Simulation summary

crystal & space group & case & theory & remark & result & experiment \\
\hline
tetragonal AgFeGa$_2$Pt$_4$ & P4/mmm & - & MACE-MPA-0 (machine-learned potential) & not the ground state & bulk modulus 168 GPa & - \\
orthorhombic B$_4$Mn$_2$W & Immm & under biaxial strain of +3% in the (010) plane & MS-PBEl & - & mean density of states in a window of roughly ±0.2 eV centred on E$_F$ 0.311 states/eV per atom; spin polarization near the Fermi level -28.21 %; highest spin moment of any atom 2.060 μ_B & - \\
trigonal Al$_2$Fe$_9$Zn & P-3m1 & - & hybrid DFT (HSE06) & doubtful & atomic volume 13 Å^3/atom & - \\
monoclinic C$_2$N$_3$Ti$_8$ & C2/m & pressure: 3 GPa & CHGNet 0.3.0 (machine-learned potential) & - & atomic volume 12 Å^3/atom & - \\
Pd5Al2 & C2/c & - & DFT (PBEsol) & - & mean density of states in a window of roughly ±0.4 eV centred on E$_F$ 0.409 states/eV per atom & - \\
tetragonal HfO$_4$Pt & I4$_1$md & - & HSE06+D3 & - & unit-cell parameter a 6.636 Å; lattice constant c 6.298 Å; D$_{calc}$ 10.48 g/cm3; avg. NN distance r$_{NN}$ 2.000 Å; shortest interatomic distance involving Pt 1.980 Å & - \\
rhombohedral BiS$_3$Sc & R3c & - & B3LYP & - & calculated bandgap 2.8 eV & - \\
orthorhombic BeCu$_2$PbSe$_4$ & Ama2 & - & hybrid DFT (HSE06) & doubtful: it includes the strain energy of another functional's geometry & formation energy -0.4 eV atom⁻¹ & - \\
Hg4SSeTe2 & C2/m & - & DFT (PBEsol) & - & atomic volume 24 Å^3/atom & - \\
wadsleyite (Mg$_2$O$_4$Si) & Imma & under biaxial strain of +1.2% in the (001) plane & rigid-ion Morse (force field) & - & elastic strain energy 2.655 meV atom⁻¹; mean biaxial stress (tension positive) 3.508 GPa & - \\
C4H8N2OS & P21/c & - & GAM & - & calculated bandgap 2.9 eV & - \\
tetragonal Al$_2$IrMn$_2$PtRu$_2$ & P-4m2 & - & SevenNet-0 (machine-learned potential) & - & elastic tensor component C$_{44}$ 57.03 GPa; Hill-averaged Poisson ratio 0.413; polycrystalline longitudinal elastic wave velocity v$_l$ 4.996 km s⁻¹; polycrystalline shear wave velocity 1.923 km s⁻¹; Θ$_D$ (elastic) 270.1 K & - \\
trigonal Cr$_2$Se$_3$ & P-31c & under biaxial strain of +2% in the (0001) plane & DFT (r2SCAN) & - & unit-cell parameter a 6.458 Å; lattice constant c 11.60 Å; D$_{calc}$ 5.407 g/cm3; avg. NN distance r$_{NN}$ 2.542 Å; minimum first-shell distance around Cr 2.537 Å; longest Cr bond length in the first coordination shell 2.576 Å & unstrained Cr2Se3 (M (monoclinic, I2/m), C2/m): density 5.84 g/cm³ (X-ray density) \\
triclinic As$_2$Br$_3$Fe$_2$N$_3$ & P1 & same cell size and shape as Fe$_2$P$_2$N$_3$Br$_3$ & hybrid DFT (HSE06) & - & effective mass of electrons 0.84 mₑ & - \\
trigonal Hg$_5$Pb$_3$S$_8$ & P3m1 & - & PET-OMAD-S (machine-learned potential) & - & formation energy -0.2 eV atom⁻¹ & - \\
C4H8N2O2Se & P-1 & -0.5% biaxial strain in the (010) plane & rVV10 & doubtful & orientationally averaged effective hole mass (harmonic average) 3.202 mₑ & - \\
trigonal RhRu & P-3m1 & +3% uniaxial deformation along [11-20] & MACE-MPA-0 (machine-learned potential) & - & atomic volume 14 Å^3/atom & - \\
trigonal CZr$_2$ & P-3m1 & - & hybrid DFT (HSE06) & - & calculated bandgap 0.0 eV & - \\
SbSeBr & P3m1 & - & HSE06+D3 & - & lowest photon energy hν with α ≥ 10 μm⁻¹ 2.426 eV; R(589 nm) 30.79 %; refractive index n (λ = 589 nm) 3.454; absorption index k at 589 nm 0.353; refractive index n (λ = 193 nm) 1.224; absorption index k at 193 nm 2.326 & - \\
monoclinic ordered Cd$_{0.2}$Hg$_{0.8}$Se$_{0.6}$Te$_{0.4}$ & Cm & - & DFT (r2SCAN) & - & unit-cell parameter a 14.87 Å; unit cell dimension b 4.495 Å; lattice constant c 10.96 Å; D$_{calc}$ 7.360 g/cm3; avg. NN distance r$_{NN}$ 2.700 Å; β (conventional cell) 119.9 deg & - \\
trigonal AsB$_4$NP$_2$ & P3m1 & - & GFN1-xTB (tight binding) & - & atomic volume 11 Å^3/atom & - \\
rhombohedral AgPt & R-3m & - & OFR2 & - & mean density of states in a window of roughly ±0.2 eV centred on E$_F$ 0.692 states/eV per atom; Fermi velocity averaged over the Fermi surface 5.260 10⁵ m/s & - \\
NaScTi2O6 & R3 & on the lattice of NaScPb2O6 & DD-r²SCANH & - & calculated minimum vertical band gap 5.680 eV & - \\
Si2H6Cl5SeTa & Cmc21 & - & r²SCAN+D3(BJ)+SOC & doubtful: it includes the strain energy of another functional's geometry & formation energy -0.7 eV atom⁻¹ & - \\
Sr3TiFe2O9 & P4/mmm & +0.8% uniaxial strain along [110] & DFT (r2SCAN) & - & calculated bandgap 0.0 eV & - \\
hexagonal GeNi$_7$ & P-6m2 & under biaxial strain of +1.2% in the (0001) plane & DFT (PBEsol) & - & relative change in the (0001) interplanar spacing -0.931 % & - \\
tetragonal As$_2$BaNiV & I-4m2 & ↑↑↓ & SOGGA & - & magnetic moment 0.1 μB per atom & - \\
trigonal BrClH$_2$O$_2$PbSr & P3m1 & +1.6% uniaxial deformation along [11-20] & hybrid DFT (HSE06) & - & mean lateral strain ε$_{lat}$ -0.518 % & - \\
hexagonal Ag$_2$Lu & P6/mmm & - & hybrid DFT (HSE06) & - & mean density of states in a window of roughly ±0.2 eV centred on E$_F$ 0.523 states/eV per atom; Fermi velocity averaged over the Fermi surface 6.849 10⁵ m/s; G$_{Hill}$ 20.77 GPa; isotropic Young's modulus in the Voigt–Reuss–Hill (VRH) scheme 56.74 GPa; elastic tensor component C$_{11}$ 125.6 GPa; elastic tensor component C$_{12}$ 93.08 GPa & - \\
monoclinic ScSe$_3$Y & P2$_1$/m & - & DFT (r2SCAN) & without LO-TO splitting & highest Γ-point phonon frequency 292 cm^-1 & - \\
Pb7SnS8 & Fm-3m & - & DFT (r2SCAN) & - & bulk modulus 58 GPa & - \\
monoclinic CrO$_{12}$W$_3$ & Cm & under biaxial strain of +1% in the (001) plane & DFT (r2SCAN) & - & longest W bond length in the first coordination shell 2.221 Å; relative change in the (001) interplanar spacing -1.284 % & - \\